| Compound | Symmetry | Theory | Result |
|---|---|---|---|
| NiSmSi2 | Cmcm | r2SCAN | mean interband ε2 from 800 to 2500 nm 19 |
| ZrGeF6 | Fm-3m | r2SCAN | field gradient Vzz (Zr) 0.00 ×10²¹ V/m²; field gradient Vzz (Ge) 0.00 ×10²¹ V/m²; field gradient Vzz (F) 6.45 ×10²¹ V/m²; field gradient's asymmetry (F) 0.00 |
| BiLi2SbSe4 | P2/m | r2SCAN shifted to the HSE06 gap + SOC | refractive index at long wavelengths 3.68; electronic permittivity 13.5; refractive index at 589 nm 4.31; birefringence at long wavelengths 0.244; birefringence at 589 nm 0.324; onset of direct absorption at 1 per μm 1.03 eV |
| Ga3Au4CuY2 | P-4m2 | r2SCAN | resistivity times mean free path along worst axis 25.4 ×10⁻¹⁶ Ω m² |